{"formula": "Cl4 Ge1 Sr1", "sg": "P4/nmm", "case": "with the lattice vectors of BaGeCl4", "xc": "GLLB-SC", "calculated smallest direct gap [eV]": 4.786}
{"formula": "Pb5Zr3Ti2O15", "sg": "R3m", "case": "+2.4% biaxial strain in the (0001) plane, other dimensions held", "xc": "PBE", "calculated smallest direct gap [eV]": 2.680}